Calculated properties

At the PBE+D3(BJ) level, TaMoSe4 in P-6m2 (+2% biaxial strain in the (0001) plane) shows a theoretical band-gap energy of 0.00 eV.